Computed values

La2 S1 Se2, isolated sheet
functional: DFT-PBE
EA: 4.57 eV

Mo1 S4 Se2 W2, isolated sheet
functional: RPBE
remark: doubtful
EA: 3.96 eV

S2 W1, isolated sheet, εyy = +3.2%, other strain components zero, y in-plane and ⊥ shortest lattice vector
functional: DFT-PBEsol
EA: 4.07 eV

Mo3 S1 Se3 Te2, isolated sheet, biaxially strained in plane by +1%
functional: HSE06@PBE
remark: doubtful
EA: 3.53 eV

ordered InSe0.5S0.5, isolated sheet, uniaxial Δa/a0 = +4.8% at fixed transverse dimensions, with a the shortest lattice vector
functional: DFT-PBE
remark: doubtful
EA: 4.87 eV

Bi5 Sb1 Se1 Te8, isolated sheet, uniaxial Δa/a0 = +1.5% at fixed transverse dimensions, with a the shortest lattice vector
functional: DFT-PBEsol
EA: 4.65 eV

I2 Te2 Zr1, isolated sheet
functional: hybrid DFT (HSE06)
EA: 4.10 eV

In6 S1 Se4 Te1, isolated sheet
functional: HSE06@PBE
remark: doubtful
EA: 4.09 eV

S1 Se1 W1, isolated sheet
functional: AM05
remark: doubtful
EA: 3.28 eV

Ga1 Te1, isolated sheet, εyy = +3%, other strain components zero, y in-plane and ⊥ shortest lattice vector
functional: hybrid DFT (HSE06)
EA: 3.60 eV

Bi1 Sb3 Te6, isolated sheet
functional: HSE06@PBE
EA: 4.02 eV

ordered W0.5Mo0.5Se2, isolated sheet
functional: revTPSS
EA: 3.70 eV

Ni1 Se5 Ta2, isolated sheet, biaxially strained in plane by +4.5%
functional: DFT-PBE
EA: 4.92 eV

Ge1 P1, isolated sheet
functional: hybrid DFT (HSE06)
EA: 3.57 eV

ordered GeS0.5Se0.5, isolated sheet
functional: DFT-PBE
EA: 3.24 eV

Bi1 In1 Se2 Te1, isolated sheet
functional: SCAN
remark: doubtful
EA: 5.08 eV